Simulation summary

When the reaction Ru(tmm)(CO)3 → C7H5O3Ru* + H* (by C-H scission; Ru(tmm)(CO)3 = tricarbonyl(trimethylenemethane)ruthenium) at a full inhibitor layer of pyridine (bound by pyridine → C5H4N* + ½ H2; 4.2 per nm²), less one molecule per cell, on clean Pt(111) (1.67 nm² surface unit cell) is calculated with r2SCAN+rVV10 (remark: not checked against measurements; the inhibitors move aside, over an unknown barrier), the ΔE, separated reactants → adsorbed products is -1.82 eV. We ran r2SCAN+rVV10 on tetrakis(dimethylamido)hafnium adsorbed on a full inhibitor layer of pyridine (bound by pyridine → pyridine*; 1.9 per nm²), less one molecule per cell, on disordered RuO2 layer on Ru(0001), with 3.8 OH per nm² (a model of ruthenium's native oxide) (1.57 nm² surface unit cell) (remark: one patch of a glass that a learned potential made) and found that its shortest N–H distance between the molecule and the surface (N in the molecule, H in the surface) is 1.80 angstrom, its shortest Hf–O distance between the molecule and the surface (Hf in the molecule, O in the surface) is 2.12 angstrom, its Hf height of the precursor above the pristine layer's top heavy atom is -2.0 angstrom and its adsorbate net charge from Bader analysis is 0.56 e. When the reaction N-H* + Co(iPr-amd)2 → N-Co(iPr-amd)* + HiPr-amd (Co(iPr-amd)2 = bis(N,N'-diisopropylacetamidinato)cobalt) on amorphous Si3N4, surface groups: 4.3 NH2/nm² + 4.3 NH/nm² (2.33 nm² surface unit cell, gas-phase pressure of 10 Pa) is calculated with transition-state theory on r2SCAN+rVV10 (remark: not checked against measurements; its edge-sharing tetrahedra may be unusually reactive; one patch of a glass that a learned potential made; the slab has a lower form), the EA (Arrhenius) for volatile product desorption at 250 °C is 0.96 eV, the log10(ν_des / s⁻¹) of the gaseous product at 250 °C is 19.3 and the log10(k_des/s⁻¹) of the gaseous product at 250 °C is 10.0. We ran rev-vdW-DF2//r2SCAN+rVV10 on the reaction [C6H4FN]H* + Hf(NMe2)4 → [C6H4FN]Hf(NMe2)3* + HNMe2 (Hf(NMe2)4 = tetrakis(dimethylamido)hafnium) at a full inhibitor layer of FC6H4NH2 (bound by FC6H4NH2 + OH* → C6H5NF* + H2O; 3.3 per nm²) on amorphous HfO2 with 6.7 OH per nm² (1.19 nm² cell) (remark: not checked against measurements; an unconfirmed saddle; one patch of a glass that a learned potential made; other bonds change too) and found that its TS energy relative to separated reactants is 0.32 eV and its barrier height measured from the adsorbed state is 1.07 eV.